Relaxed structures from a DFT study of an adlayer of N(CH3)2 on Al-terminated D023-ZrAl3(110)

They can include metastable forms and reference structures, such as a clean host or a free molecule. Learned potentials proposed many of the starting structures, and made any amorphous part.

A slab (Al66C20H60N10Zr18), relaxed in rev-vdW-DF2 with the first 48 atoms held:
174
Lattice="12.1265 0 0 -0.2084 12.1247 0 0 0 27.5" pbc="T T F"
Al 6.063 0 6
Al 0.993 1.01 6
Al 8.05 2.021 6
Al 2.979 3.031 6
Al 10.036 4.042 6
Al 4.966 5.052 6
Al -0.104 6.062 6
Al 6.952 7.073 6
Al 1.882 8.083 6
Al 8.938 9.094 6
Al 3.869 10.104 6
Al 10.925 11.114 6
Al 3.529 0.505 7.417
Zr 10.662 1.439 7.417
Zr 5.437 2.602 7.417
Al 0.444 3.537 7.417
Al 7.502 4.546 7.417
Zr 2.508 5.481 7.417
Zr 9.41 6.644 7.417
Al 4.416 7.579 7.417
Al 11.474 8.588 7.417
Zr 6.481 9.523 7.417
Zr 1.256 10.685 7.417
Al 8.389 11.62 7.417
Al 6.063 0 8.834
Al 0.993 1.01 8.834
Al 8.05 2.021 8.834
Al 2.979 3.031 8.834
Al 10.036 4.042 8.834
Al 4.966 5.052 8.834
Al -0.104 6.062 8.834
Al 6.952 7.073 8.834
Al 1.882 8.083 8.834
Al 8.938 9.094 8.834
Al 3.869 10.104 8.834
Al 10.925 11.114 8.834
Zr 3.451 0.581 10.25
Al 10.584 1.516 10.25
Al 5.515 2.525 10.25
Zr 0.522 3.46 10.25
Zr 7.423 4.623 10.25
Al 2.43 5.558 10.25
Al 9.488 6.567 10.25
Zr 4.495 7.502 10.25
Zr 11.396 8.665 10.25
Al 6.403 9.599 10.25
Al 1.334 10.608 10.25
Zr 8.467 11.543 10.25
Al 10.12 4.06 11.487
Al 8.045 1.867 11.559
Al 1.877 8.089 11.554
Al 5.827 12.082 11.569
Al 1.02 1.043 11.726
Al 3.003 3.058 11.671
Al 12.012 6.087 11.692
Al 6.934 7.1 11.681
Al 10.896 11.096 11.732
Al 5.003 5.089 11.774
Al 8.96 9.071 11.763
Al 3.855 10.073 11.759
Zr 10.654 1.471 12.95
Zr 5.502 2.552 13.012
Al 7.953 4.051 12.964
Zr 2.576 5.537 13.128
Zr 6.515 9.493 13.097
Zr 1.204 10.722 13.078
Al 3.503 0.533 13.247
Al 0.584 3.514 13.206
Zr 9.229 6.599 13.202
Al 4.497 7.596 13.309
Al 11.399 8.516 13.302
Al 8.419 11.616 13.301
Al 10.282 3.995 14.108
Al 1.897 8.156 14.151
Al 5.776 12.073 14.189
Al 3.131 3.122 14.399
Al 8.139 1.851 14.607
H 6.002 4.868 14.562
Al -0.044 6.004 14.636
Al 1.012 1.058 14.726
Al 11.027 11.375 14.768
Al 8.617 9.29 14.997
Al 3.499 10.415 14.97
N 7.66 6.048 15.16
H 7.343 3.939 15.296
C 6.794 4.889 15.342
Al 6.542 7.598 15.416
N 2.161 2.25 15.805
H 0.376 3.344 16.025
H 9.26 4.965 15.953
Al 3.997 5.269 15.957
H 9.483 6.71 16.011
N 10.077 10.165 15.96
H 10.599 2.232 16.096
C 8.732 5.912 16.133
N 11.88 0.571 16.22
H 3.479 7.951 16.156
H 6.339 4.864 16.343
H 10.873 8.199 16.323
H -0.061 9.482 16.289
H 4.171 1.82 16.428
H 8.932 11.87 16.433
H 6.888 0.139 16.495
H 3.054 0.457 16.483
N 7.937 1.95 16.488
C 1.346 3.24 16.523
H 1.784 4.247 16.515
N -0.092 6.084 16.518
H 5.948 9.823 16.451
H 1.286 7.653 16.576
C 11.042 9.246 16.611
C 3.135 1.533 16.657
N 5.175 6.785 16.671
N 7.679 8.628 16.77
H 1.112 11.433 16.756
C 11.025 1.571 16.864
N 3.368 10.518 16.876
H 9.265 3.488 17.028
H 10.859 4.393 16.962
C 4.031 7.622 17.046
C 9.431 11.043 16.954
H 5.705 3.173 17.128
H 1.59 9.412 17.145
C 7.183 0.944 17.189
H 8.389 5.886 17.179
H 5.023 11.768 17.199
C 0.737 6.991 17.259
C 6.64 9.548 17.265
C 0.364 12.058 17.252
H 10.192 1.129 17.411
C 8.451 2.897 17.45
C 11.359 5.228 17.463
H 8.701 10.508 17.548
H 11.589 2.168 17.591
H 1.197 2.931 17.565
N 3.958 4.276 17.581
H 4.356 8.511 17.587
H 6.27 1.324 17.677
H 2.942 1.743 17.716
H 3.352 7.056 17.71
H 9.405 7.747 17.713
H 10.985 9.338 17.705
C 2.377 9.892 17.729
H 7.036 10.482 17.684
H 10.161 11.449 17.655
H 7.688 3.608 17.823
C 4.254 11.241 17.76
H 1.09 0.685 17.872
H 6.657 5.82 17.913
H 1.487 6.467 17.882
H 11.913 11.427 17.949
H 7.785 0.469 17.997
C 5.087 3.469 17.987
C 5.768 6.454 17.994
H 0.162 7.623 17.969
C 8.454 8.211 17.971
H 10.604 5.771 18.077
H 6.067 9.084 18.078
H -0.058 4.781 18.192
H 8.853 2.385 18.35
H 2.809 9.136 18.415
H 1.905 10.633 18.402
H 3.701 11.991 18.364
H 4.747 2.536 18.48
H 2.184 4.982 18.519
H 6.042 7.372 18.522
H 4.74 10.578 18.506
H 5.032 5.938 18.618
H 7.904 7.509 18.611
H 8.68 9.083 18.608
H 5.742 3.968 18.736
C 3.108 4.438 18.741
H 2.815 3.451 19.165
H 3.616 4.979 19.575
